Calculated properties

r2SCAN gives TaAg6Sb (P4/mmm) a bulk modulus B0 of 107 GPa.